Calculations on intermetallic Sc2Ni3Zn (P63/mmc) with r²SCAN yield a L* of 84, an a* coordinate in CIELAB color space of 2, a CIELAB b* of 7 and a CIELAB chroma C* of 7.

Calculations on iron digermanide (Fm-3m) with r²SCAN yield a L* of 80, an a* coordinate in CIELAB color space of 1, a CIELAB b* of 6 and a CIELAB chroma C* of 6.

Calculations on NiCu5In2 (P4/mmm) with r²SCAN yield a L* of 82, an a* coordinate in CIELAB color space of 7, a CIELAB b* of 6 and a CIELAB chroma C* of 9.

Calculations on YIr2In5 (Immm) with r²SCAN yield a L* of 77, an a* coordinate in CIELAB color space of -1, a CIELAB b* of 0.00 and a CIELAB chroma C* of 1.

Calculations on intermetallic Ni2CuGa2 (P4/mbm) with r²SCAN yield a L* of 75, an a* coordinate in CIELAB color space of -3, a CIELAB b* of -2 and a CIELAB chroma C* of 3.

With r²SCAN, we obtain for Ti5Sn3P (P63/mcm) a L* of 74, an a* coordinate in CIELAB color space of 5, a CIELAB b* of 1 and a CIELAB chroma C* of 5.

With r²SCAN, we obtain for intermetallic La3IrPd2 (Cmmm) a L* of 77, an a* coordinate in CIELAB color space of -3, a CIELAB b* of 3 and a CIELAB chroma C* of 4.

Calculations on intermetallic Rh2CuGa (P4/mmm) with r²SCAN yield a L* of 79, an a* coordinate in CIELAB color space of -1, a CIELAB b* of 2 and a CIELAB chroma C* of 2.